Computed values

| Formula | Symmetry | Theory | Result |
|---|---|---|---|
| trigonal Li₂ZrN₂ | P3̄m1, no. 164 | DFT (r2SCAN) | volumetric mass density 4.38 g/cm3; cohesive energy 5.00 eV/atom |
| Sr2SnO4 | P42/ncm | DFT (r2SCAN) | average volume per atom 14.9 Å³/atom |
| triclinic Bi₃W₂SbO₁₂ | P1, no. 1 | r²SCAN+rVV10 | volumetric mass density 8.98 g/cm3; E_hull (compound itself excluded from the hull) 7 meV atom⁻¹; cohesive energy 5.27 eV/atom |
| triclinic Ca₈Ge₇MoO₂₄ | P1̄, no. 2 | r²SCANh | formation energy from the elements -2.49 eV/atom |